Calculated properties

* dissociation of adsorbed RuO4 into adsorbed RuO3 and O on O-precovered Ru(0001) (5.9 O atoms per nm²), surface cell area 1.02 nm²: harmonic transition-state theory on rev-vdW-DF2 (remark: this method missed its lab check on clean surfaces' barriers; a bond is so stretched that an adsorbate may be little more than its pieces; an adsorbed state may be short-lived; a ligand has nearly left the adsorbed molecule; no saddle was found on the path; may be too fast, as any rise to the separated fragments isn't counted) log₁₀ of the forward rate constant kf (s⁻¹) at 200 °C 13.0, log₁₀ of the forward rate constant kf (s⁻¹) at 300 °C 13.0, log₁₀ of the forward rate constant kf (s⁻¹) at 400 °C 13.1